Simulation summary

Calculations on CuYZn(10-10) surface (P-62m, #189) (film thickness 12.2 Å) with r2SCAN meta-GGA yield an average nearest-neighbor distance of 2.674 Å, a z_max − z_min of the slab's atomic positions of 10.93 Å and a min. internuclear distance of 2.559 Å.